Calculated properties

Task: estimate the rMS-RPBEl result for a neutral O interstitial defect (O_i) in AlB2-type UB2 (36-atom cell).
Answer: N(E) within ~0.4 eV of EF 0.976 states/eV per atom

Q: What does DFT-PBEsol give for ZnSc2Y [P4/mmm]?
A: The N(E) within ~0.4 eV of EF is 1.264 states/eV per atom.

Q: What does AM05 give for Fe substituting for Co in RhCoAl2 [Fm-3m] (1 in 8)?
A: The N(E) within ~0.4 eV of EF is 0.353 states/eV per atom.

Task: estimate the DFT (LDA) result for Ti2NbMo5 [I4/mmm].
Answer: N(E) within ~0.4 eV of EF 1.035 states/eV per atom

Q: What does DFT (LDA) give for Nb3TaAsP3 [Cm]?
A: The N(E) within ~0.4 eV of EF is 0.256 states/eV per atom.

Q: What does optB86b-vdW give for a neutral Ca monovacancy (VCa) in Ni4Ca3Si4 [I-43m] (33-atom cell)?
A: The N(E) within ~0.4 eV of EF is 0.542 states/eV per atom.

Task: estimate the DFT-r2SCAN result for Ni3CoCr12Nb4Ta4 [C2/m] (remark: doubtful: the cells may be in different spin or electronic states, so their differences needn't come from the stated change).
Answer: N(E) within ~0.4 eV of EF 1.181 states/eV per atom and ΔH_mix relative to TaNbCr3Co (P2/m) and TaNbCr3Ni (P2/m) 11.19 meV/atom

Q: What does vdW-DF3-opt2 give for Ta3Si2 [P4/mbm]?
A: The N(E) within ~0.4 eV of EF is 0.535 states/eV per atom.

Q: What does DFT (LDA) give for a Ti atom occupying a Ta lattice site (TiTa) in MoWTaP3 [R3] (1 in 4)?
A: The N(E) within ~0.4 eV of EF is 0.457 states/eV per atom.

Task: estimate the DFT-HSE06 result for a Pb atom occupying an In lattice site (PbIn) in In2Ag2MgBa [P-3m1] (25% Pb).
Answer: N(E) within ~0.4 eV of EF 0.402 states/eV per atom

Task: estimate the DFT-r2SCAN result for V2GaC [P63/mmc].
Answer: N(E) within ~0.4 eV of EF 0.556 states/eV per atom

Task: estimate the DFT-PBEsol result for an Al atom occupying a B lattice site (AlB) (site 2 of 2) in InB4Sb5 [Cm] (1 in 12).
Answer: N(E) within ~0.4 eV of EF 0.119 states/eV per atom

Q: What does r2SCAN+SOC give for InZn2Au2 [I4/mmm]?
A: The N(E) within ~0.4 eV of EF is 0.314 states/eV per atom.

Q: What does vdW-DF give for In substituting for Al in Y2Cu4AlGe3 [P-4m2] (1 in 4)?
A: The N(E) within ~0.4 eV of EF is 0.329 states/eV per atom.

Q: What does DFT (LDA) give for a neutral Ca vacancy in Ca2Rh3P [R-3m] (24-atom cell)?
A: The N(E) within ~0.4 eV of EF is 0.558 states/eV per atom.

Task: estimate the HISS result for a S atom occupying an O lattice site (SO) in YLa2MgO [P4/mmm] (1 in 6).
Answer: N(E) within ~0.4 eV of EF 0.714 states/eV per atom